{"compound": "Fe3Ni3H2", "space_group": "Cmmm, No. 65", "method": "r²SCAN", "magnetic moment per atom [μ_B/atom]": 1.28}
{"compound": "SrSnP2Se6", "space_group": "Pc, No. 7", "method": "r²SCAN+rVV10", "magnetic moment per atom [μ_B/atom]": 0.00}
{"compound": "Na3Ni11Co3O28", "space_group": "P1, No. 1", "method": "r²SCAN+rVV10", "remark": "the magnetic order is undecided", "magnetic moment per atom [μ_B/atom]": 0.01}
{"compound": "K3La2Sb3", "space_group": "Cmcm", "method": "r²SCAN+rVV10", "magnetic moment per atom [μ_B/atom]": 0.00}
{"compound": "Ta6CoGe2", "space_group": "I4/mcm, No. 140", "method": "PBE", "magnetic moment per atom [μ_B/atom]": 0.00}
{"compound": "neodymium scandate", "space_group": "Pnma, No. 62", "method": "r²SCAN", "remark": "4f moments left out", "magnetic moment per atom [μ_B/atom]": 0.00}
{"compound": "Cu2SiTe3", "space_group": "Imm2, No. 44", "method": "r²SCAN", "magnetic moment per atom [μ_B/atom]": 0.00}
{"compound": "ZrTiGa", "space_group": "P6_3/mmc, No. 194", "method": "r²SCAN", "magnetic moment per atom [μ_B/atom]": 0.00}
{"compound": "CrThO4", "space_group": "I4_1/amd, No. 141", "method": "r²SCAN+U+rVV10", "magnetic moment per atom [μ_B/atom]": 0.00}
{"compound": "cesium platinide", "space_group": "P6_3/mmc, No. 194", "method": "PBE0", "magnetic moment per atom [μ_B/atom]": 0.00}
{"compound": "Ni3Te2", "space_group": "P2_1/m, No. 11", "method": "r²SCAN", "magnetic moment per atom [μ_B/atom]": 0.00}
{"compound": "LaPdHg", "space_group": "P-62m, No. 189", "method": "r²SCAN", "magnetic moment per atom [μ_B/atom]": 0.00}